Computed values

NiPtCu12 (space group #2) by r²SCAN -> mean density of states in a window of roughly ±0.4 eV centred on E_F 0.402 states/eV per atom
Ta3O8 (space group Pmma), +0.75% uniaxial strain along [010] by HSE -> mean density of states in a window of roughly ±0.4 eV centred on E_F 0.322 states/eV per atom, strain energy per atom 1.487 meV/atom, longitudinal stress in uniaxial tension (+) or compression (−) 4.592 GPa